r²SCAN gives As$_{4}$KNa$_{3}$Pt$_{4}$S$_{8}$ (P1) a separation ΔE between the top valence band and the next lower band at the hole band edge of 0.05 eV. r²SCAN predicts that B$_{16}$HRu$_{16}$ (P-6m2) (treated as non-magnetic) has a volume of 9.8 A^3/atom. r²SCAN predicts that Lu$_{3}$O$_{7}$Ta (P1) has a D$_{calc}$ of 9.91 g/cm³, a signed distance to the hull of all other phases (positive above) of 13 meV per atom and a cohesive energy of 7.38 eV per atom. r2SCAN+U+rVV10 predicts that Cu$_{2}$InO$_{4}$ (I4$_{1}$/a) has a net magnetization of 0.00 Bohr magnetons per atom. r2SCAN+rVV10 gives AlAsGeO$_{6}$ (P4$_{2}$nm) a net magnetization of 0.00 Bohr magnetons per atom. r2SCAN+rVV10 gives AlRbTe$_{2}$ (C2/c) a ΔE$_{f}$ of -0.97 eV per atom. r2SCANh predicts that Cu$_{2}$Se$_{3}$Si (Cc) has a ΔE$_{f}$ of -0.41 eV per atom. r²SCAN predicts that the (001) surface of CaOs2Si2 (I4/mmm) has an E$_{vac}$ − E$_{F}$ of 2.37 eV. r²SCAN gives Cu$_{5}$O$_{12}$Ta$_{4}$ (C2/m) a volume of 13.5 A^3/atom. r²SCAN gives La$_{3}$Ni$_{4}$Sc (Pm) a computed bandgap energy of 0.00 eV. DD-r2SCANH predicts that SF6 (P-3m1) has a computed bandgap energy of 14.19 eV. r²SCAN gives Co$_{3}$MnTi$_{2}$ (R-3m) a D$_{calc}$ of 7.04 g/cm³, a signed distance to the hull of all other phases (positive above) of 153 meV per atom, a cohesive energy of 4.71 eV per atom and a DOS(E$_{F}$) of 0.87 per eV per atom.